With B3LYP-D4/C-PCM with no outer waters, we obtain for aqueous [TiCl2(OH)(H2O)3] (octahedral, doublet) a highest harmonic vibrational frequency of 3824 cm⁻¹. Calculations on [Sn(C₂H₄NO₂)(OH)₅]²⁻(aq) (octahedral, singlet, ligand bound by 1 amine N; ligand, in any protonation state: glycinate) with B3LYP-D4/C-PCM with no outer waters yield a highest harmonic vibrational frequency of 3804 cm⁻¹. Calculations on aqueous [Ge(C6H4O2)2(OH)(H2O)]⁻ (octahedral, singlet, ligand bound by 4 phenolic O; ligand, in any protonation state: catecholate) with B3LYP-D4/C-PCM with no outer waters yield a highest harmonic vibrational frequency of 3812 cm⁻¹. With B3LYP-D4/C-PCM with no outer waters, we obtain for aqueous [Cu(NH3)3(H2O)3]³⁺ (octahedral, singlet) a highest harmonic vibrational frequency of 3838 cm⁻¹. With B3LYP-D4/C-PCM with no outer waters, we obtain for aqueous [CeO(C2H5NO2)(H2O)5]²⁺ (pentagonal bipyramidal, singlet, ligand bound by 1 carboxyl O, protonated at amine N; ligand, in any protonation state: glycinate) a highest harmonic vibrational frequency of 3837 cm⁻¹. With B3LYP-D4/C-PCM with no outer waters, we obtain for [In(C₂H₄NO₂)₃](aq) (distorted octahedral, singlet, ligand bound by 3 amine N and 3 carboxyl O; ligand, in any protonation state: glycinate) a highest harmonic vibrational frequency of 3549 cm⁻¹. With B3LYP-D4/C-PCM with no outer waters, we obtain for [AuBr(H₂O)](aq) (linear, singlet) a highest harmonic vibrational frequency of 3787 cm⁻¹.